Computed values

We ran DD-r2SCAN on the complex formed by a H interstitial and substitutional Mg on the Ga site in beta-Ga₂O₃ in #12 (lowest-energy configuration for each charge state) (remark: not checked against measurements) and found that its relaxation volume (charge state +1, electron reservoir at the VBM) is 5.8 Å^3 and its relaxation volume of the defect with charge +1, electron chemical potential at the CBM is 13.0 Å^3. We ran ωB97M-V/SMD//B3LYP-D4 on the transition state in the aqueous oxidation of the Ge-Ge bond of GeH3-GeH3 (a cluster model of germanium) by HO2⁻ (3 further explicit waters, etchant at 1 mol/L, one-step oxidation; at this point: 2 Ge-O bonds form, Ge-Ge breaks, O-O breaks and H transfer) (remark: probably too high, as this functional overestimates saddles with a long O-O bond) and found that its Wiberg index of the scissile Ge–Ge bond to the leaving group is 0.70, its IAO atomic charge at the Ge centre is 0.34 e, its charge of the departing Ge atom in the intrinsic atomic orbital basis is 0.39 e and its Wiberg bond index of the forming Ge–O bond is 0.30. When the D513 Ni2Al3(11-20) / 7 atomic planes of N-terminated rock-salt TiN(111) / D513 Ni2Al3(11-20) junction (bottom-up layer order, 3:14:3 surface meshes in the common cell, largest strain 4.1%, in-plane misorientation of close-packed rows 17° between layers 1 and 2 and 17° between layers 2 and 3) is calculated with DFT (r2SCAN) (remark: an idealized interface; a lower structure may exist), the net Bader charge per unit area of the lower Ni₂Al₃ is 14.8 e/nm², the electrons lost per unit area by the TiN (Bader analysis, negative if gained) is -29.6 e/nm² and the Q_Bader/A of the upper Ni₂Al₃ is 14.8 e/nm². When the gas-phase reaction SnH3 → SnH2 + H is calculated with a collision-limit estimate on CCSD(T)//PBE0-D3(BJ) (remark: not checked against measurements), the log10 of the upper-bound first-order rate constant (s⁻¹) in the high-pressure limit at 200 °C is -5.9, the log10 of the upper-bound first-order rate constant (s⁻¹) in the high-pressure limit at 300 °C is -2.1 and the log10 of the upper-bound first-order rate constant (s⁻¹) in the high-pressure limit at 400 °C is 0.6. When the step AlF(ad) + H(ad) → HF(ad) + Al(ad) on the Mo (111) facet is calculated with rev-vdW-DF2, the d(Al–F) at the transition state for the bond being cleaved is 2.04 Å, the F-H bond length in the transition state (forming bond) is 1.06 Å, the ν_imag of the transition state (magnitude, slab frozen) is 193 cm⁻¹, the net QTAIM charge on the adsorbate in the transition state is 0.34 e and the zero-point energy correction to the forward activation energy is -0.03 eV. We ran DD-RSH-CAM on substitutional Hf on the Mo site in rhombohedral MoS₂ (remark: a further charge may be stable) and found that its most positive stable charge state is 0.00 e and its lower limit of the stable charge states is -2 e. We ran rev-vdW-DF2 on SiH₂N(CH₃)₂ adsorbed on the Si-terminated HfSi(210) surface (b < c < a) and found that its closest N(ads)–Hf(surf) contact is 2.37 Å, its shortest bond from adsorbate Si to surface Si is 2.33 Å, its closest Si(ads)–Hf(surf) contact is 2.79 Å, its closest H(ads)–Hf(surf) contact is 2.10 Å, its largest C-N bond length inside the adsorbate is 1.49 Å and its intra-adsorbate N–Si bond length is 1.82 Å. When the reaction Mo(N(CH3)2)2N* + H* → Mo(N(CH3)2)N* + HN(CH3)2* on Mo/N-terminated β-Mo2N(001) is calculated with optB88-vdW//rev-vdW-DF2 (remark: the same calculation in rev-vdW-DF2 missed its lab check; the saddle is only one stage's, and another may be higher; DFT didn't follow the whole path), the activation energy relative to the separately adsorbed reactants is 1.54 eV. When homolytic cleavage of the Mg–F bond in gaseous MgF is calculated with r2SCAN-D4//ωB97X-D3(BJ) (remark: not checked against measurements), the bond dissociation energy at 0 K is 4.71 eV. We ran DFT-PBEsol on trigonal Li₁₃Sn₅ in #164 (geometry optimized at the r²SCAN level) and found that its ⟨vF⟩ is 7.70 ×10⁵ m/s. We ran ωB97M-V/SMD//B3LYP-D4 with no outer waters on the aqueous conversion of [NiF4(H2O)2]²⁻ (distorted octahedral, triplet) to [NiF4(H2O)]²⁻ (square pyramidal, triplet) (water in the balanced reaction taken as liquid) (remark: not checked against measurements; a species may have a lower form) and found that its standard free energy change ΔG° at 25 °C is 2.8 kJ mol⁻¹. When the gas-phase dissociative ionization e⁻ + GeMeBr3 → GeMeBr2⁺ + Br + 2 e⁻ is calculated with CCSD(T)//ωB97X-D3(BJ) (remark: not checked against measurements), the thermodynamic threshold (T = 0 K) is 10.82 eV. When a Si atom (in H3NSi3; bonded to H and N, and to 2 Ir of the surface; one of 2 alike) of reacted trisilylamine (split into H3NSi3 (on Ir) and 6 × H (on Ir)) on adsorbate-free Ir(111) (adsorbed at a surface density of 0.98 × 10¹⁴ per cm²) is calculated with RPBE ΔSCF on r2SCAN+rVV10 geometries (remark: not checked against measurements; other products may be lower), the Si 2p3/2 binding energy shift relative to Si bonded to 3 H and N in gas-phase SiH₃(NSi₂H₆), with the work function of the adsorbate-free surface added is -1.54 eV. We ran ωB97M-V//ωB97X-D3(BJ) on gaseous NiPr (name: isopropylnitrene) and found that its E(cation, rearranged minimum) − E(cation, neutral geometry) is -3.82 eV and its ΔE_relax (anion, neutral geometry → anion geometry) is -0.11 eV. When single Re atom on freestanding monolayer h-BN with a tetravacancy (one N and its three nearest neighbours missing) is calculated with r2SCAN+rVV10 (remark: this method missed its lab check; a second code binds it more weakly), the E_sheet + E_free atom − E_sheet+atom at the most stable site is 10.21 eV. When an O atom (bonded to 1 Ga and 2 Zn; 2.43 Å from the defect) at an O vacancy holding one H (charge -1; as H on metal; the missing O was bonded to 1 In, 2 Ga and 1 Zn; nearest metals Ga at 1.6 Å, In at 1.8 Å, Ga at 2.1 Å, Zn at 2.6 Å and Zn at 3.6 Å) in amorphous indium gallium zinc oxide with an atomic ratio of In:Ga:Zn = 1:2:1 is calculated with LAK on r2SCAN geometries (remark: such values missed their lab check; a learned potential made the glass; metals trap two of the electrons, and in HSE06 such forms are almost never as stable as charge +1), the ¹⁷O quadrupolar coupling constant C_Q is 4.04 MHz.